Computed values

LaRu₂CP (Cmcm) / r²SCAN / electron–phonon coupling constant times mean square phonon energy in r2SCAN: 341 meV² / r2SCAN logarithmically averaged phonon energy ħω_log: 23.4 meV
TiO(SeO₄) (P2₁2₁2₁) / r2SCAN+rVV10 / E_form: -1.78 eV atom⁻¹
Li₂BeF₄ (Fd-3m) / r2SCAN+rVV10 / magnetization M: 0.00 Bohr magnetons per atom
Ca₂Pd₃Au (R-3m) / r²SCAN / E_form: -0.75 eV atom⁻¹
Li₂CrMoO₄ (Imma) / r2SCAN+U / largest local moment: 2.45 μ_B / magnetisation μ_0M: 0.00 T / energy of the lowest non-ferromagnetic order relative to the ferromagnetic state: -151 meV per magnetic atom
RbSH (P4/nmm) / r²SCAN / r2SCAN electronic dielectric constant: 3.03
(HF)₃(NF₃) (P1) / r2SCAN+rVV10 / magnetization M: 0.00 Bohr magnetons per atom
PbCdO₃ (Pm-3m) / r2SCAN+rVV10 / E_form: -0.66 eV atom⁻¹